RPBE predicts that PH3 adsorbed on the clean Ta(110) surface (coverage 0.81 per nm², reacted: split into P (on Ta) and 3 × H (on Ta), 3 P-H bonds opened) has a shortest P(adsorbate)-Ta(surface) bond length of 2.46 Å.